DFT results

1. TiW (space group Cmmm): PBEsol+SOC density of states N(E) averaged over approximately EF ± 0.2 eV 1.247 states/eV per atom, average band velocity magnitude at EF 4.170 10⁵ m/s
2. HfTaC2 (space group P4/mmm): WC density of states N(E) averaged over approximately EF ± 0.2 eV 0.270 states/eV per atom, average band velocity magnitude at EF 7.975 10⁵ m/s
3. niobium phosphide (space group P-6m2, hexagonal), (10-10)-plane biaxial strain: -1.5%: optB88-vdW density of states N(E) averaged over approximately EF ± 0.2 eV 0.354 states/eV per atom, average band velocity magnitude at EF 3.108 10⁵ m/s, total energy per atom referenced to zero strain 7.705 meV/atom, mean in-plane stress σ∥ (positive = tensile) -5.038 GPa
4. Nb2SiS (space group Imm2, orthorhombic): DFT-PBEsol (remark: doubtful) density of states N(E) averaged over approximately EF ± 0.2 eV 0.189 states/eV per atom
5. Mn3Co3Pt2 (space group P4mm), +2% biaxial strain in the (001) plane, other dimensions held: rVV10 (remark: not the ground state) density of states N(E) averaged over approximately EF ± 0.2 eV 1.036 states/eV per atom, spin polarization P close to the Fermi level -38.59 %, maximum atom-resolved spin moment 3.506 Bohr magnetons
6. Ca2NdIn (space group Fm-3m, cubic): DFT-PBE density of states N(E) averaged over approximately EF ± 0.2 eV 2.392 states/eV per atom, average band velocity magnitude at EF 1.221 10⁵ m/s, spin polarization P close to the Fermi level 82.74 %, maximum atom-resolved spin moment 3.456 Bohr magnetons
7. Ti7V (space group P-6m2): DFT-PBEsol density of states N(E) averaged over approximately EF ± 0.2 eV 1.351 states/eV per atom
8. LiBe2PbGe (space group P4/nmm): DFT-PBEsol (remark: doubtful) density of states N(E) averaged over approximately EF ± 0.2 eV 0.188 states/eV per atom
9. NiCo5Pd2 (space group P3m1): DFT (LDA) density of states N(E) averaged over approximately EF ± 0.2 eV 0.976 states/eV per atom, spin polarization P close to the Fermi level -54.10 %, maximum atom-resolved spin moment 1.736 Bohr magnetons
10. CrTi2HfN4 (space group Pmmm, orthorhombic), (001)-plane biaxial strain: -2%: rVV10 density of states N(E) averaged over approximately EF ± 0.2 eV 0.376 states/eV per atom, spin polarization P close to the Fermi level -8.07 %, maximum atom-resolved spin moment 1.873 Bohr magnetons
11. AuAgZn6 (space group R-3m, rhombohedral), 5 GPa: DFT-PBE density of states N(E) averaged over approximately EF ± 0.2 eV 0.198 states/eV per atom
12. Co6HgSn (space group R-3m, rhombohedral): WC density of states N(E) averaged over approximately EF ± 0.2 eV 1.405 states/eV per atom, spin polarization P close to the Fermi level -69.87 %, maximum atom-resolved spin moment 1.749 Bohr magnetons
13. HfNbN2 (space group P3m1, trigonal), using the TaNbN2 cell parameters: DFT-PBE density of states N(E) averaged over approximately EF ± 0.2 eV 0.722 states/eV per atom, average band velocity magnitude at EF 2.968 10⁵ m/s
14. anti-NiAs-type niobium nitride: DFT (r2SCAN) density of states N(E) averaged over approximately EF ± 0.2 eV 0.282 states/eV per atom, average band velocity magnitude at EF 4.609 10⁵ m/s, relative energy E_rel vs. the WC-type polymorph 202.7 meV/atom
15. CaCdO2 (space group P4/mmm, tetragonal), using the CaCuO2 cell parameters: DFT (r2SCAN) density of states N(E) averaged over approximately EF ± 0.2 eV 0.115 states/eV per atom
16. Ni3Ag3Bi2 (space group Pm, monoclinic): AM05 density of states N(E) averaged over approximately EF ± 0.2 eV 0.559 states/eV per atom
17. TaNbW2 (space group P2/m, monoclinic): DFT-PBE density of states N(E) averaged over approximately EF ± 0.2 eV 0.682 states/eV per atom
18. Ru2PtNi (space group P4/mmm, tetragonal), +2.4% [100] uniaxial strain: revPBE density of states N(E) averaged over approximately EF ± 0.2 eV 1.630 states/eV per atom, average band velocity magnitude at EF 3.123 10⁵ m/s
19. germanium carbide (space group P63/mmc, hexagonal): r2SCAN+D3(BJ) density of states N(E) averaged over approximately EF ± 0.2 eV 0.220 states/eV per atom, average band velocity magnitude at EF 6.733 10⁵ m/s, total-energy difference E − E_Imm2 543.0 meV/atom
20. rock-salt TiN (space group Fm-3m): DFT-PBE density of states N(E) averaged over approximately EF ± 0.2 eV 0.427 states/eV per atom, average band velocity magnitude at EF 6.983 10⁵ m/s, shear modulus (VRH average) 187.2 GPa, Hill-averaged Young's modulus 458.1 GPa, elastic tensor component C11 575.3 GPa, elastic tensor component C12 126.6 GPa; vs measured: shear modulus 210 GPa (polycrystal, 298 K), Young's modulus 450 GPa (298 K), C11 625 GPa (cubic), C12 171 GPa (cubic)
21. IrPtSi2 (space group P21/m, monoclinic), +2% equibiaxial strain in (010), other strain components zero: DFT (r2SCAN) density of states N(E) averaged over approximately EF ± 0.2 eV 0.140 states/eV per atom
22. Co2AgCu (space group P-6m2, hexagonal): WC density of states N(E) averaged over approximately EF ± 0.2 eV 1.030 states/eV per atom, average band velocity magnitude at EF 3.077 10⁵ m/s, spin polarization P close to the Fermi level -70.56 %, maximum atom-resolved spin moment 1.773 Bohr magnetons
23. AuZn (space group Pm-3m, cubic), using the CuZn cell parameters: DFT-PBE density of states N(E) averaged over approximately EF ± 0.2 eV 0.208 states/eV per atom, average band velocity magnitude at EF 15.74 10⁵ m/s, shear modulus (VRH average) 63.20 GPa, Hill-averaged Young's modulus 178.6 GPa, elastic tensor component C11 366.2 GPa, elastic tensor component C12 330.4 GPa
24. MoReSe4, 2D sheet, using the MoReS4 cell parameters: DFT (r2SCAN) density of states N(E) averaged over approximately EF ± 0.2 eV 0.361 states/eV per atom
25. TaVSe5 (space group I4mm): DFT-PBE density of states N(E) averaged over approximately EF ± 0.2 eV 0.688 states/eV per atom
26. Sn3CGe2 (space group I-4m2, tetragonal), (001)-plane biaxial strain: +1.5%: r2SCAN+rVV10 density of states N(E) averaged over approximately EF ± 0.2 eV 0.138 states/eV per atom
27. W2MoSi6 (space group C2/m, monoclinic): rev-vdW-DF2 density of states N(E) averaged over approximately EF ± 0.2 eV 0.087 states/eV per atom
28. Ti2HfMoC4 (space group P2/m, monoclinic): LAK density of states N(E) averaged over approximately EF ± 0.2 eV 0.358 states/eV per atom
29. AlB2N2As (space group Cm): revPBE+D3(BJ) density of states N(E) averaged over approximately EF ± 0.2 eV 0.143 states/eV per atom
30. CsCl-type MgPd, +1% [001] uniaxial strain: DFT-PBEsol density of states N(E) averaged over approximately EF ± 0.2 eV 0.422 states/eV per atom, total energy per atom referenced to zero strain -0.273 meV/atom, longitudinal stress in uniaxial tension (+) or compression (−) -0.928 GPa
31. Co3NiCu2 (space group Cm, monoclinic), +2% [010] uniaxial strain: DFT-PBEsol density of states N(E) averaged over approximately EF ± 0.2 eV 1.000 states/eV per atom, spin polarization P close to the Fermi level -64.96 %, maximum atom-resolved spin moment 1.701 Bohr magnetons
32. Re3Al (space group Cmcm, orthorhombic): DFT (r2SCAN) density of states N(E) averaged over approximately EF ± 0.2 eV 0.676 states/eV per atom